DFT results

DFT (LDA) gives intermetallic Nb₂Pt (I4/mcm) (+0.8% equibiaxial strain in (001)) a theoretical band-gap energy of 0.00 eV. Experimentally, unstrained Nb2Pt (P42/mnm) has a band gap of 0 eV (a metal, no gap).
GFN1-xTB (tight binding) predicts that GeSi₄Sn (I4̄m2) (shear strain of +3.6% between the [110] and [001] directions) has an energy relative to the unstrained structure of 3.585 meV atom⁻¹ and a shear stress of 1.354 GPa.
DFT-PBEsol predicts that ZnHgSe2 (Cm) (-1% uniaxial strain along [001]) has a V/N of 25.3 A^3/atom.
r²SCAN+rVV10 gives the yttrium lutetium gallium oxide Y₂LuGaO (P4/mmm) (under 15 GPa pressure) a density of states N(E) averaged over approximately EF ± 0.2 eV of 0.438 states/eV per atom.
DFT-PBEsol predicts that GeLi₂Se₃ (Imm2) has a mh* (harmonic average over directions) of 0.901 m₀.
hybrid DFT (HSE06) gives intermetallic ZrPdCu₄ (F4̄3m) a νH of 0.352, a longitudinal wave velocity of the polycrystalline aggregate of 4.872 km s⁻¹, an aggregate shear-wave velocity VS of 2.326 km s⁻¹ and a Debye temperature from elastic constants of 325.4 K.
hybrid DFT (HSE06) predicts that Br₃ClNa₂Pd (Amm2) has a theoretical minimum vertical band gap of 2.105 eV.
optB88-vdW predicts that WO3 (P4/nmm) (+4.5% shear strain between [001] and [110]) has an energy relative to the unstrained structure of 5.120 meV atom⁻¹ and a shear stress of 2.657 GPa.
B3PW91 gives the cesium potassium indium chloride CsK₂InCl₆ (R3) (+2% equibiaxial strain in (0001)) a theoretical minimum vertical band gap of 5.547 eV.
PBEsol+SOC gives intermetallic TaAu₃ (Pmmm) a V/N of 16.9 A^3/atom.
TM gives AsBaO₆Sb (P312) a V/N of 14.7 A^3/atom.
DFT (r2SCAN) predicts that the barium cadmium tungsten oxide Ba₂CdWO₆ (I4/m) (remark: doubtful) has a conduction-band effective mass of 1.89 m₀.